Computed values

1. bare (111)-oriented rhodium surface, surface Rh atom (bonded to 9 Rh, and to I of the adsorbate; 0.1 Å above the adsorbate-free surface's top heavy atom; one of 7 alike) beside intact adsorbed TiI4, adsorbed at an areal density of 1.01/nm²: r²SCAN+rVV10 (remark: partly dissociated, with a bond stretched by over 18%; at best metastable, as a reacted form is lower) shortest bond length Rh-Rh 2.63 Å, longest bond length Rh-Rh 2.73 Å, bond length Rh-I (to the adsorbate) 2.79 Å
2. wurtzite ZnO [P63mc], Cu on Zn's site next to a vacancy of O, net spin 0 μB at charge +1 and 1 μB at charge 0: HSE06 (remark: one charge is never the lowest (negative U)) transition level above valence band (+1/0) 2.09 eV, transition level below conduction band (+1/0) 0.46 eV